Relaxed structures from a DFT study of La on Hf's site next to P on Si's site in HfSiO4 (I41/amd)

They can include metastable forms and reference structures, such as a clean host or a free molecule. Learned potentials proposed many of the starting structures, and made any amorphous part.

A periodic cell (Hf29LaO120PSi29), relaxed in r2SCAN:
180
Lattice="9.8719 3.2906 8.956 3.2906 -9.8719 -8.956 -3.2906 9.8719 -8.956" pbc="T T T"
O -0.003 1.19 -15.999
O 1.226 -3.294 -14.499
O 1.213 -0.018 -13.847
Hf 3.282 0.055 -13.423
Si 0.004 3.279 -13.429
O 3.288 -2.105 -13.015
O 3.304 2.1 -13.009
O 0.002 4.5 -12.36
O 0.013 2.071 -12.343
P 3.29 -3.291 -12.028
Si 3.299 3.329 -11.942
O 2.078 0.045 -11.539
O 4.496 0.039 -11.537
O -2.08 6.571 -11.512
O 2.06 -3.291 -11.127
O 4.519 -3.29 -11.127
O 2.082 3.344 -10.875
O 4.518 3.35 -10.878
Si 3.292 -6.707 -10.453
Si 3.287 0.126 -10.453
Hf 0.027 3.289 -10.45
Hf 6.58 3.29 -10.45
O 6.585 -1.21 -10.052
O 0.013 1.215 -10.023
O 6.565 1.214 -10.034
O 0.002 5.364 -10.032
O 3.287 -7.938 -9.413
O 3.292 1.356 -9.413
O 3.301 5.403 -9.364
O 3.296 -5.566 -9.335
O 3.283 -1.015 -9.335
Si 0.002 -0.007 -8.957
Si 6.573 -0.003 -8.961
Si -0.001 6.581 -8.967
La 3.29 -3.291 -8.94
Hf 3.303 3.348 -8.946
O 5.578 -3.282 -8.624
O 1.236 3.31 -8.527
O 5.37 3.308 -8.538
O 7.791 3.273 -8.538
O 5.372 -6.588 -7.869
O 1.207 0.006 -7.869
O 5.37 0.012 -7.871
O 7.794 -0.014 -7.893
O -1.212 6.578 -7.883
O 1.21 6.584 -7.883
Si 6.697 -3.283 -7.474
Si 0.028 3.289 -7.45
Si 6.58 3.29 -7.462
Hf 3.3 6.602 -7.465
Hf 3.292 -6.61 -7.446
Hf 3.288 0.029 -7.446
O 9.864 2.049 -7.03
O 3.292 2.1 -7.043
O 3.296 4.532 -7.03
O 3.29 -4.583 -6.866
O 3.29 -1.999 -6.866
O 6.612 -4.494 -6.396
O 6.618 -2.073 -6.391
O 0.008 2.072 -6.375
O 6.588 2.077 -6.387
O 0.011 4.501 -6.369
O 6.573 4.504 -6.387
O -0.013 8.661 -6.369
Hf 6.58 -6.561 -5.977
Hf 6.574 0.004 -5.975
Si 3.293 3.307 -5.965
Si 9.867 3.274 -5.965
Hf -0.001 6.581 -6.029
Hf 6.587 6.577 -5.975
Si 3.29 -3.291 -5.901
O 8.657 -0.011 -5.572
O 4.504 6.592 -5.572
O 4.518 -6.629 -5.536
O 2.061 0.048 -5.536
O 4.511 0.053 -5.534
O 8.65 6.528 -5.534
O 2.062 6.584 -5.543
O 8.674 -3.3 -4.902
O 2.076 3.308 -4.891
O 4.506 3.288 -4.89
O 8.654 3.293 -4.89
O 2.056 9.863 -4.882
O 2.063 -3.293 -4.841
O 4.516 -3.289 -4.841
Hf 6.586 -3.279 -4.481
Si 3.284 0.011 -4.473
Si 9.863 -0.003 -4.487
Hf 0.006 3.235 -4.467
Hf 6.58 3.291 -4.479
Si 3.298 6.584 -4.487
O 6.582 -5.348 -4.078
O 6.567 -1.207 -4.065
O -0.016 1.19 -4.053
O 6.581 1.222 -4.062
O 0.001 5.396 -4.059
O 6.579 5.359 -4.062
O 6.594 7.788 -4.065
O 9.886 -5.367 -3.407
O 3.286 -1.21 -3.404
O 9.831 -1.22 -3.414
O 3.275 1.219 -3.387
O 9.828 1.216 -3.416
O 3.333 5.365 -3.416
O 3.33 7.801 -3.414
Hf 3.29 -3.291 -2.975
Hf 9.873 -3.297 -2.99
Si 6.549 0.007 -2.993
Hf 3.296 3.288 -2.985
Hf 9.864 3.293 -2.985
Si 6.611 6.574 -2.993
Hf 3.288 9.878 -2.99
O 5.368 -3.281 -2.556
O 7.797 -3.279 -2.573
O 11.955 -3.33 -2.58
O 1.211 3.245 -2.583
O 5.366 3.287 -2.567
O 7.794 3.294 -2.567
O 5.363 9.86 -2.573
O 1.207 -0.054 -1.919
O 5.335 0.009 -1.918
O 7.759 0.003 -1.912
O 5.402 6.578 -1.912
O 7.825 6.572 -1.918
Si 6.585 -3.266 -1.494
Hf 3.262 0.002 -1.494
Hf 9.786 -0.003 -1.517
Si 6.58 3.29 -1.493
Hf 3.375 6.584 -1.517
Si 6.576 9.847 -1.494
O 9.887 -4.505 -1.078
O 3.287 -2.074 -1.076
O 9.866 -2.08 -1.096
O 3.275 2.076 -1.067
O 9.864 2.078 -1.094
O 3.297 4.503 -1.094
O 6.568 -2.054 -0.418
O 6.562 2.078 -0.418
O 6.598 4.503 -0.418
O 6.592 8.635 -0.418
O 6.569 11.05 -0.408
Si 9.878 -3.287 -0.005
Hf 6.511 0.011 0.001
Si 3.286 3.298 -0.001
Hf 6.65 6.57 0.001
Hf 6.567 13.105 0.01
O 10.873 -0.009 0.332
O 2.052 -0.02 0.429
O 4.464 0.003 0.422
O 8.516 0 0.441
O 4.645 6.581 0.441
O 8.696 6.578 0.422
O 8.657 -3.277 1.063
O 11.082 -3.303 1.085
O 4.506 3.308 1.069
O 8.654 3.273 1.069
Si 3.261 0.001 1.506
Si 9.754 -0.008 1.482
Hf 6.58 3.291 1.493
Hf 6.57 9.851 1.491
O 6.528 -1.213 1.921
O 6.524 1.223 1.921
O 6.636 5.358 1.921
O 6.632 7.794 1.921
O 9.833 -1.218 2.565
O 3.28 1.219 2.581
O 9.84 1.203 2.56
Si 6.553 0.005 2.989
Hf 9.871 3.27 2.979
Si 6.608 6.576 2.989
O 5.365 3.304 3.4
O 7.796 3.277 3.4
O 7.777 0.009 4.054
O 7.814 6.59 4.074
Hf 9.865 -0.012 4.475
Si 6.58 3.29 4.474
O 9.87 2.057 4.878
O 6.565 2.076 5.549
Si 9.861 3.252 5.97
O 8.642 3.231 7.034

A periodic cell (Hf29LaO120PSi29, charge -2), relaxed in r2SCAN:
180
Lattice="9.8719 3.2906 8.956 3.2906 -9.8719 -8.956 -3.2906 9.8719 -8.956" pbc="T T T"
O -0.005 1.222 -16.012
O 1.204 -3.265 -14.52
O 1.206 0.008 -13.872
Hf 3.259 -0.008 -13.442
Si -0.004 3.314 -13.445
O 3.273 -2.09 -13.014
O 3.087 2.018 -13.047
O 0.022 2.102 -12.379
O 0.01 4.526 -12.374
Hf 0.015 0.043 -11.952
Si 3.484 3.258 -12.002
Si 3.284 -3.31 -11.946
O 2.284 -6.576 -11.573
O 2.073 -0.035 -11.523
O 4.489 0.013 -11.522
O -2.121 6.588 -11.535
O 2.078 -3.299 -10.859
O 4.505 -3.322 -10.877
O 2.165 3.294 -10.908
O 4.498 3.288 -10.653
Hf 0.087 3.308 -10.484
Si 3.412 -6.582 -10.442
Si 3.28 -0.008 -10.442
Hf 6.594 3.278 -10.296
O 0.065 1.236 -10.065
O 6.55 -1.232 -10.021
O 6.584 1.197 -10.018
O -0.035 5.369 -10.032
O 3.308 -7.794 -9.364
O 3.322 -5.371 -9.361
O 3.311 -1.232 -9.382
O 3.267 1.194 -9.355
O 3.217 5.377 -9.331
Hf 3.281 -3.289 -8.96
Si 0.053 0.011 -9.001
Si -0.032 6.584 -8.959
Si 6.562 -0.017 -8.944
Hf 3.28 3.284 -8.945
O 5.357 -3.303 -8.562
O 1.216 3.305 -8.577
O 1.217 -3.251 -8.522
O 7.815 3.246 -8.471
O 5.374 3.237 -8.433
O 5.374 -6.601 -7.913
O 1.24 -0.02 -7.912
O 5.354 0.01 -7.867
O 7.782 -0.015 -7.879
O -1.239 6.569 -7.879
O 1.187 6.607 -7.888
O 5.345 6.573 -7.814
Hf 3.275 -6.574 -7.472
Si 6.566 -3.291 -7.477
Si 0.01 3.297 -7.486
Hf 3.27 6.575 -7.458
Hf 3.267 0 -7.443
Si 6.598 3.276 -7.392
O 3.293 -2.077 -7.054
O 3.271 -4.501 -7.049
O 3.281 2.07 -7.029
O 9.874 2.081 -7.048
O 3.29 4.506 -7.022
O 6.513 -4.52 -6.425
O 6.525 -2.073 -6.41
O 0.071 2.083 -6.423
O 0.052 4.522 -6.424
O -0.034 8.644 -6.398
O 6.613 2.062 -6.328
O 6.597 4.506 -6.347
Hf 6.503 -6.59 -6.013
Si 3.264 -3.284 -5.976
Hf 6.57 -0.017 -5.956
Si 3.303 3.285 -5.96
Si 9.863 3.301 -5.981
Hf -0.016 6.573 -5.975
Hf 6.566 6.588 -5.935
O 4.457 -6.569 -5.614
O 2.076 -0.009 -5.559
O 8.65 0.026 -5.568
O 2.063 6.571 -5.55
O 4.509 0 -5.533
O 4.493 6.573 -5.525
O 8.635 6.596 -5.531
O 8.571 -3.314 -5.073
O 2.042 -3.29 -4.91
O 4.468 -3.271 -4.897
O 2.1 3.291 -4.878
O 4.53 3.279 -4.895
O 8.652 3.335 -4.905
O 2.037 9.805 -4.91
Hf 6.538 -3.322 -4.495
Si 3.271 -0.001 -4.482
Si 9.861 0.1 -4.489
Hf 0.022 3.275 -4.511
Si 3.272 6.555 -4.47
Hf 6.602 3.284 -4.442
O 6.441 -5.37 -4.107
O 6.576 -1.226 -4.065
O -0.003 1.22 -4.065
O 0.007 5.359 -4.08
O 6.57 7.806 -4.056
P 8.864 -6.732 -4.001
O 6.59 1.203 -4.036
O 6.579 5.371 -4.039
O 9.857 1.333 -3.453
O 3.256 -1.21 -3.398
O 9.857 -1.034 -3.362
O 3.299 1.208 -3.396
O 3.302 5.346 -3.393
O 3.257 7.762 -3.388
O 9.764 -5.637 -3.347
Hf 3.23 -3.279 -2.994
La 9.879 -3.318 -2.991
Si 6.576 -0.021 -2.976
Hf 3.352 3.274 -2.978
Si 6.598 6.593 -2.975
Hf 3.264 9.809 -2.981
O 7.585 -3.371 -2.609
O 5.408 3.271 -2.562
O 7.822 3.294 -2.558
O 5.327 9.873 -2.563
O 5.218 -3.255 -2.519
O 1.367 3.284 -2.503
O 1.186 0.016 -1.918
O 5.352 -0.029 -1.912
O 7.784 -0.006 -1.894
O 5.372 6.598 -1.911
O 7.827 6.597 -1.923
Si 6.452 -3.303 -1.479
Hf 3.277 -0.004 -1.501
Hf 9.862 0.02 -1.486
Si 6.614 3.28 -1.466
Hf 3.293 6.555 -1.483
Si 6.547 9.877 -1.497
O 3.212 -2.067 -1.067
O 3.364 2.058 -1.054
O 9.909 2.085 -1.112
O 3.366 4.496 -1.054
O 9.884 -4.579 -0.867
O 9.857 -2.004 -0.899
O 6.558 -2.08 -0.413
O 6.594 2.054 -0.417
O 6.596 4.52 -0.447
O 6.563 8.662 -0.433
O 6.561 11.091 -0.421
Hf 0.007 0.003 -0.002
Hf 6.572 0.003 0.01
Si 3.353 3.277 0.018
Hf 6.596 6.566 -0.02
Si 9.859 -3.277 0.082
O 2.066 0.004 0.408
O 4.493 -0.04 0.411
O 8.643 0.047 0.43
O 4.494 6.596 0.41
O 8.666 6.581 0.404
O 8.68 3.305 0.959
O 11.084 -3.279 1.141
O 4.523 3.286 1.131
Si 3.282 -0.017 1.483
Si 9.862 0.009 1.495
Hf 6.565 9.866 1.483
Hf 6.691 3.285 1.604
O 6.557 5.376 1.836
O 6.578 -1.236 1.911
O 6.541 1.181 1.913
O 6.573 7.812 1.861
O 3.281 1.202 2.546
O 9.852 -1.214 2.563
O 9.859 1.207 2.58
Si 6.573 6.577 2.916
Si 6.556 -0.023 2.99
Hf 9.758 3.299 2.958
O 7.847 3.303 3.242
O 5.351 3.245 3.41
O 7.871 6.59 3.872
O 7.767 -0.053 4.068
Hf 9.835 0.021 4.468
O 9.832 2.066 4.916
O 6.431 1.932 5.473
Si 9.828 3.298 5.962
O 8.633 3.292 7.071

A periodic cell (Hf29LaO120PSi29, charge +1, net moment 1 μB), relaxed in HSEsol:
180
Lattice="9.8199 3.2733 8.8908 3.2733 -9.8199 -8.8908 -3.2733 9.8199 -8.8908" pbc="T T T"
O -0.004 1.18 -15.885
O 1.219 -3.276 -14.399
O 1.205 -0.022 -13.744
Hf 3.266 0.049 -13.34
Si 0.007 3.266 -13.324
O 3.272 -2.095 -12.925
O 3.281 2.084 -12.922
O 0.015 2.06 -12.253
O 0.009 4.479 -12.262
P 3.273 -3.273 -11.944
Si 3.28 3.303 -11.857
O 2.065 0.029 -11.464
O 4.473 0.027 -11.461
O -2.07 6.536 -11.432
O 2.054 -3.273 -11.039
O 4.492 -3.273 -11.04
O 2.076 3.306 -10.784
O 4.488 3.311 -10.788
Si 3.277 -6.655 -10.4
Si 3.269 0.109 -10.4
Hf 0.024 3.268 -10.368
Hf 6.546 3.273 -10.374
O 6.543 -1.204 -9.981
O 0.017 1.204 -9.957
O 6.53 1.207 -9.965
O 0.006 5.336 -9.96
O 3.273 -7.85 -9.328
O 3.278 -5.516 -9.262
O 3.268 -1.03 -9.262
O 3.272 1.304 -9.328
O 3.287 5.37 -9.294
La 3.273 -3.273 -8.884
Si 0.006 -0.01 -8.892
Si 6.535 -0.003 -8.895
Hf 3.287 3.334 -8.885
Si 0 6.547 -8.897
O 5.533 -3.265 -8.56
O 1.234 3.286 -8.47
O 5.341 3.284 -8.481
O 7.751 3.263 -8.482
O 5.335 -6.545 -7.811
O 1.21 -0.001 -7.811
O 5.332 0.007 -7.812
O 7.747 -0.012 -7.828
O -1.205 6.544 -7.82
O 1.204 6.549 -7.82
Hf 3.275 -6.603 -7.371
Si 6.657 -3.266 -7.42
Hf 3.271 0.057 -7.371
Si 0.03 3.27 -7.399
Si 6.546 3.273 -7.409
Hf 3.284 6.572 -7.411
O 9.811 2.041 -6.992
O 3.276 2.094 -6.994
O 3.281 4.506 -6.992
O 3.273 -4.543 -6.828
O 3.272 -2.004 -6.828
O 6.574 -4.469 -6.343
O 6.581 -2.064 -6.34
O 0.015 2.059 -6.328
O 6.549 2.066 -6.338
O 0.012 4.474 -6.319
O 6.543 4.481 -6.338
O -0.013 8.619 -6.319
Hf 0 6.547 -5.987
Hf 6.554 -6.526 -5.934
Hf 6.547 0.003 -5.932
Si 9.815 3.247 -5.92
Si 3.278 3.3 -5.92
Hf 6.545 6.544 -5.932
Si 3.273 -3.273 -5.835
O 4.488 -6.58 -5.506
O 2.057 0.033 -5.506
O 4.478 0.035 -5.504
O 8.614 -0.011 -5.537
O 2.053 6.549 -5.508
O 8.614 6.511 -5.504
O 4.478 6.557 -5.537
O 8.629 -3.284 -4.862
O 2.067 3.295 -4.853
O 4.483 3.276 -4.852
O 8.609 3.271 -4.852
O 2.051 -3.276 -4.8
O 4.494 -3.27 -4.8
O 2.047 9.815 -4.845
Si 9.813 -0.005 -4.454
Si 3.28 6.552 -4.454
Hf 6.562 -3.262 -4.446
Si 3.266 0.008 -4.433
Hf 0.006 3.225 -4.449
Hf 6.546 3.273 -4.448
O 6.546 -5.324 -4.049
O 6.53 -1.201 -4.043
O -0.008 1.189 -4.031
O 6.539 1.211 -4.041
O 6.553 5.335 -4.041
O 0 5.369 -4.034
O 6.562 7.748 -4.043
O 9.83 -5.34 -3.375
O 3.264 -1.206 -3.371
O 9.78 -1.214 -3.384
O 3.258 1.214 -3.362
O 9.776 1.206 -3.386
O 3.317 5.341 -3.386
O 3.313 7.76 -3.384
Hf 9.817 -3.279 -2.969
Si 6.512 0.005 -2.973
Hf 3.286 3.276 -2.964
Hf 9.806 3.271 -2.964
Si 6.58 6.541 -2.973
Hf 3.275 9.826 -2.969
Hf 3.273 -3.273 -2.934
O 7.756 -3.262 -2.559
O 11.892 -3.3 -2.57
O 1.207 3.244 -2.573
O 5.34 3.273 -2.555
O 7.752 3.274 -2.555
O 5.336 9.809 -2.559
O 5.342 -3.263 -2.541
O 1.196 -0.033 -1.893
O 5.306 0.007 -1.9
O 7.714 0.003 -1.895
O 5.378 6.544 -1.895
O 7.786 6.54 -1.9
Si 6.552 -3.249 -1.483
Hf 3.248 0.005 -1.477
Hf 9.731 -0.004 -1.507
Si 6.546 3.273 -1.482
Hf 3.361 6.551 -1.507
Si 6.541 9.796 -1.483
O 9.835 -4.48 -1.074
O 3.267 -2.063 -1.069
O 9.822 -2.069 -1.09
O 3.256 2.07 -1.066
O 9.818 2.065 -1.09
O 3.274 4.482 -1.09
O 6.537 -2.048 -0.408
O 6.528 2.069 -0.411
O 6.565 4.478 -0.411
O 6.555 8.595 -0.408
O 6.532 10.997 -0.403
Si 9.831 -3.27 -0.005
Hf 6.48 0.012 0
Si 3.266 3.283 -0.001
Hf 6.612 6.535 0
Hf 6.532 13.033 0.005
O 10.833 -0.008 0.331
O 2.039 -0.013 0.421
O 4.438 0.004 0.412
O 8.484 0 0.425
O 4.608 6.547 0.425
O 8.654 6.543 0.412
O 8.619 -3.261 1.062
O 11.034 -3.28 1.079
O 4.476 3.291 1.068
O 8.616 3.256 1.068
Si 3.243 0.003 1.492
Si 9.708 -0.008 1.471
Hf 6.546 3.273 1.479
Hf 6.535 9.795 1.48
O 6.498 -1.203 1.9
O 6.495 1.217 1.899
O 6.597 5.33 1.899
O 6.594 7.75 1.9
O 9.792 1.195 2.548
O 9.785 -1.21 2.551
O 3.258 1.214 2.563
Si 6.52 0.008 2.965
Hf 9.811 3.253 2.957
Si 6.573 6.539 2.965
O 5.338 3.284 3.371
O 7.754 3.263 3.371
O 7.736 0.011 4.029
O 7.772 6.552 4.046
Hf 9.804 -0.011 4.445
Si 6.546 3.273 4.442
O 9.82 2.051 4.842
O 6.536 2.067 5.516
Si 9.812 3.244 5.925
O 8.604 3.235 6.994

A periodic cell (Hf29LaO120PSi29), relaxed in HSEsol:
180
Lattice="9.8199 3.2733 8.8908 3.2733 -9.8199 -8.8908 -3.2733 9.8199 -8.8908" pbc="T T T"
O -0.003 1.18 -15.888
O 1.219 -3.277 -14.397
O 1.206 -0.02 -13.741
Hf 3.265 0.053 -13.325
Si 0.005 3.262 -13.332
O 3.271 -2.096 -12.922
O 3.287 2.089 -12.919
O 0.003 4.475 -12.266
O 0.014 2.061 -12.248
P 3.272 -3.273 -11.939
Si 3.282 3.31 -11.855
O 2.068 0.046 -11.459
O 4.471 0.039 -11.457
O -2.07 6.536 -11.433
O 2.049 -3.273 -11.042
O 4.495 -3.274 -11.042
O 2.073 3.325 -10.79
O 4.493 3.331 -10.793
Si 3.275 -6.67 -10.376
Si 3.27 0.123 -10.376
Hf 0.027 3.271 -10.374
Hf 6.546 3.273 -10.374
O 6.55 -1.203 -9.983
O 0.013 1.207 -9.955
O 6.531 1.207 -9.965
O 0.002 5.337 -9.964
O 3.27 -7.89 -9.335
O 3.279 -5.532 -9.264
O 3.266 -1.014 -9.264
O 3.274 1.343 -9.335
O 3.284 5.376 -9.292
La 3.272 -3.273 -8.874
Si 0.002 -0.008 -8.892
Si 6.538 -0.004 -8.896
Hf 3.286 3.33 -8.881
Si -0.001 6.546 -8.902
O 5.544 -3.265 -8.565
O 1.229 3.294 -8.469
O 5.342 3.29 -8.481
O 7.749 3.256 -8.481
O 5.345 -6.553 -7.808
O 1.199 0.006 -7.808
O 5.342 0.012 -7.809
O 7.752 -0.014 -7.831
O -1.204 6.543 -7.821
O 1.202 6.55 -7.821
Hf 3.275 -6.578 -7.392
Si 6.659 -3.265 -7.42
Hf 3.27 0.031 -7.392
Si 0.028 3.272 -7.396
Si 6.546 3.273 -7.408
Hf 3.283 6.568 -7.411
O 9.813 2.038 -6.983
O 3.274 2.093 -6.997
O 3.279 4.509 -6.983
O 3.272 -4.559 -6.821
O 3.272 -1.988 -6.821
O 6.577 -4.469 -6.345
O 6.584 -2.063 -6.34
O 0.008 2.062 -6.324
O 6.553 2.067 -6.336
O 0.011 4.476 -6.316
O 6.538 4.479 -6.336
O -0.013 8.617 -6.316
Hf -0.001 6.546 -5.984
Hf 6.546 -6.527 -5.933
Si 3.272 -3.273 -5.86
Hf 6.539 0.003 -5.932
Si 3.276 3.291 -5.921
Si 9.816 3.255 -5.921
Hf 6.552 6.543 -5.932
O 4.494 -6.596 -5.501
O 2.051 0.049 -5.501
O 8.612 -0.012 -5.536
O 4.485 0.054 -5.499
O 8.606 6.493 -5.499
O 2.052 6.55 -5.506
O 4.479 6.558 -5.536
O 8.628 -3.283 -4.862
O 2.065 3.293 -4.85
O 2.053 -3.276 -4.802
O 4.491 -3.271 -4.802
O 4.481 3.271 -4.849
O 8.61 3.275 -4.849
O 2.047 9.811 -4.843
Si 9.811 -0.004 -4.454
Si 3.281 6.55 -4.454
Hf 6.551 -3.262 -4.449
Si 3.267 0.011 -4.441
Hf 0.006 3.22 -4.434
Hf 6.546 3.273 -4.447
O 6.547 -5.321 -4.053
O 6.531 -1.2 -4.041
O -0.016 1.184 -4.028
O 6.546 1.214 -4.038
O 6.545 5.333 -4.038
O 0 5.369 -4.031
O 6.561 7.746 -4.041
O 9.834 -5.34 -3.377
O 3.268 -1.202 -3.375
O 9.779 -1.213 -3.384
O 3.257 1.212 -3.358
O 9.775 1.208 -3.387
O 3.316 5.338 -3.386
O 3.313 7.759 -3.384
Hf 3.272 -3.273 -2.954
Hf 9.821 -3.28 -2.968
Si 6.513 0.006 -2.972
Hf 3.279 3.271 -2.963
Hf 9.813 3.276 -2.963
Si 6.578 6.54 -2.972
Hf 3.27 9.826 -2.968
O 7.755 -3.262 -2.56
O 11.893 -3.313 -2.566
O 1.203 3.227 -2.568
O 5.339 3.27 -2.554
O 7.752 3.276 -2.554
O 5.336 9.808 -2.56
O 5.341 -3.263 -2.542
O 1.198 -0.052 -1.899
O 5.307 0.009 -1.9
O 7.715 0.003 -1.894
O 5.376 6.544 -1.894
O 7.784 6.537 -1.9
Si 6.55 -3.248 -1.484
Hf 3.244 0.002 -1.483
Hf 9.735 -0.003 -1.506
Si 6.546 3.273 -1.482
Hf 3.357 6.549 -1.506
Si 6.541 9.794 -1.484
O 9.834 -4.48 -1.075
O 3.269 -2.064 -1.073
O 9.815 -2.07 -1.092
O 3.259 2.066 -1.064
O 9.812 2.068 -1.091
O 3.279 4.479 -1.091
O 6.534 -2.045 -0.41
O 6.528 2.068 -0.41
O 6.564 4.478 -0.41
O 6.557 8.591 -0.41
O 6.534 10.99 -0.401
Si 9.827 -3.27 -0.005
Hf 6.477 0.011 0
Si 3.269 3.281 -0.001
Hf 6.614 6.535 0
Hf 6.532 13.036 0.01
O 10.82 -0.009 0.326
O 2.043 -0.021 0.421
O 4.439 0.002 0.415
O 8.476 0 0.43
O 4.615 6.546 0.43
O 8.652 6.544 0.415
O 8.613 -3.26 1.06
O 11.022 -3.285 1.081
O 4.481 3.291 1.066
O 8.61 3.256 1.066
Si 3.243 0.001 1.495
Si 9.705 -0.008 1.471
Hf 6.546 3.273 1.482
Hf 6.535 9.798 1.48
O 6.495 -1.204 1.901
O 6.491 1.216 1.901
O 6.6 5.331 1.901
O 6.596 7.751 1.901
O 9.787 1.195 2.546
O 9.781 -1.21 2.55
O 3.263 1.211 2.566
Si 6.519 0.006 2.967
Hf 9.819 3.254 2.958
Si 6.572 6.541 2.967
O 5.338 3.286 3.37
O 7.754 3.261 3.37
O 7.736 0.01 4.029
O 7.771 6.556 4.048
Hf 9.814 -0.011 4.442
Si 6.546 3.273 4.442
O 9.818 2.048 4.838
O 6.531 2.066 5.513
Si 9.809 3.236 5.926
O 8.598 3.216 6.989

A periodic cell (Hf29LaO120PSi29, charge -2), relaxed in HSEsol:
180
Lattice="9.8199 3.2733 8.8908 3.2733 -9.8199 -8.8908 -3.2733 9.8199 -8.8908" pbc="T T T"
O -0.005 1.214 -15.901
O 1.196 -3.247 -14.419
O 1.199 0.007 -13.765
Hf 3.242 -0.007 -13.344
Si -0.004 3.297 -13.348
O 3.07 2.01 -12.958
O 3.257 -2.08 -12.924
O 0.021 2.092 -12.284
O 0.009 4.501 -12.279
Si 3.267 -3.292 -11.859
Hf 0.015 0.042 -11.864
Si 3.462 3.241 -11.914
O 2.268 -6.541 -11.493
O -2.111 6.553 -11.456
O 2.064 -0.035 -11.444
O 4.464 0.013 -11.443
O 2.068 -3.28 -10.775
O 4.48 -3.303 -10.793
O 2.155 3.276 -10.823
O 4.475 3.268 -10.576
Si 3.392 -6.547 -10.368
Si 3.262 -0.007 -10.365
Hf 0.085 3.29 -10.407
Hf 6.559 3.257 -10.228
O 6.515 -1.226 -9.953
O 0.066 1.229 -9.996
O -0.032 5.343 -9.965
O 6.552 1.186 -9.95
O 3.291 -7.752 -9.293
O 3.305 -5.344 -9.29
O 3.294 -1.223 -9.308
O 3.25 1.187 -9.281
O 3.199 5.349 -9.26
Hf 3.265 -3.272 -8.895
Si 0.053 0.012 -8.934
Si 6.528 -0.019 -8.878
Hf 3.264 3.266 -8.879
Si -0.03 6.549 -8.894
O 5.331 -3.286 -8.504
O 1.209 -3.234 -8.466
O 1.21 3.288 -8.517
O 5.347 3.219 -8.378
O 7.774 3.227 -8.414
O 5.346 -6.567 -7.851
O 1.232 -0.019 -7.847
O 5.327 0.01 -7.805
O 7.74 -0.018 -7.816
O -1.23 6.534 -7.817
O 5.318 6.538 -7.754
O 1.181 6.573 -7.825
Hf 3.258 -6.54 -7.419
Si 6.532 -3.275 -7.421
Hf 3.25 -0.001 -7.39
Si 0.01 3.279 -7.43
Hf 3.254 6.541 -7.404
Si 6.564 3.258 -7.34
O 3.252 -4.476 -7.004
O 3.274 -2.068 -7.008
O 3.265 2.06 -6.982
O 9.823 2.071 -7.001
O 3.276 4.481 -6.976
O 6.479 -4.496 -6.373
O 6.489 -2.064 -6.358
O 0.071 2.072 -6.37
O 0.054 4.497 -6.372
O 6.579 2.052 -6.278
O 6.563 4.481 -6.296
O -0.032 8.599 -6.345
Hf 6.469 -6.556 -5.965
Si 3.245 -3.268 -5.934
Hf 6.535 -0.017 -5.912
Si 3.288 3.268 -5.917
Si 9.811 3.283 -5.937
Hf -0.016 6.539 -5.931
Hf 6.532 6.552 -5.894
O 4.432 -6.534 -5.577
O 2.064 -0.009 -5.523
O 4.481 0 -5.499
O 8.606 0.027 -5.532
O 2.053 6.536 -5.515
O 4.468 6.539 -5.49
O 8.591 6.561 -5.497
O 8.525 -3.296 -5.032
O 2.031 -3.274 -4.87
O 4.441 -3.254 -4.856
O 4.507 3.262 -4.854
O 8.609 3.316 -4.864
O 2.029 9.758 -4.867
O 2.093 3.274 -4.837
Hf 6.501 -3.304 -4.462
Si 9.809 0.098 -4.456
Hf 0.025 3.259 -4.477
Si 3.252 -0.001 -4.45
Hf 6.568 3.267 -4.41
Si 3.255 6.521 -4.438
O 6.404 -5.342 -4.082
O 0.007 5.333 -4.055
P 8.813 -6.692 -3.972
O 6.54 -1.218 -4.04
O -0.001 1.213 -4.039
O 6.554 1.196 -4.012
O 6.545 5.343 -4.015
O 6.535 7.764 -4.031
O 3.238 -1.202 -3.369
O 3.282 1.2 -3.367
O 9.805 1.321 -3.419
O 3.285 5.319 -3.364
O 3.24 7.721 -3.359
O 9.706 -5.601 -3.32
O 9.804 -1.032 -3.334
Hf 3.213 -3.261 -2.973
La 9.826 -3.3 -2.97
Si 6.541 -0.021 -2.954
Hf 3.334 3.257 -2.956
Si 6.564 6.558 -2.953
Hf 3.247 9.76 -2.959
O 7.549 -3.354 -2.594
O 5.196 -3.236 -2.51
O 1.354 3.267 -2.496
O 5.381 3.253 -2.547
O 7.78 3.276 -2.544
O 5.3 9.821 -2.549
O 1.18 0.015 -1.898
O 5.325 -0.029 -1.893
O 7.742 -0.006 -1.876
O 5.345 6.562 -1.893
O 7.785 6.563 -1.905
Si 6.42 -3.286 -1.47
Hf 3.26 -0.004 -1.49
Hf 9.81 0.022 -1.475
Si 6.579 3.263 -1.455
Hf 3.276 6.52 -1.473
Si 6.513 9.825 -1.486
O 3.196 -2.058 -1.065
O 3.344 2.048 -1.052
O 9.857 2.078 -1.108
O 3.347 4.47 -1.052
O 9.833 -4.557 -0.868
O 9.805 -1.994 -0.898
O 6.523 -2.071 -0.405
O 6.56 2.045 -0.408
O 6.562 4.495 -0.437
O 6.528 8.618 -0.425
O 6.527 11.031 -0.412
Hf 0.006 0.003 -0.002
Hf 6.538 0.002 0.009
Si 3.334 3.26 0.018
Hf 6.561 6.533 -0.019
Si 9.808 -3.261 0.078
O 2.056 0.003 0.401
O 4.468 -0.04 0.402
O 8.598 0.048 0.422
O 8.624 6.547 0.395
O 4.47 6.561 0.403
O 8.635 3.289 0.957
O 11.024 -3.262 1.136
O 4.498 3.269 1.128
Si 3.265 -0.017 1.473
Si 9.81 0.008 1.483
Hf 6.531 9.815 1.473
Hf 6.653 3.267 1.59
O 6.522 5.349 1.819
O 6.539 7.769 1.843
O 6.543 -1.227 1.893
O 6.504 1.173 1.893
O 9.799 -1.207 2.549
O 3.265 1.194 2.533
O 9.807 1.2 2.566
Hf 9.704 3.281 2.939
Si 6.539 6.542 2.897
Si 6.522 -0.021 2.968
O 7.801 3.282 3.22
O 5.325 3.224 3.382
O 7.83 6.558 3.85
O 7.724 -0.05 4.044
Hf 9.783 0.02 4.435
O 9.783 2.056 4.876
O 6.39 1.931 5.449
Si 9.778 3.28 5.919
O 8.59 3.274 7.024
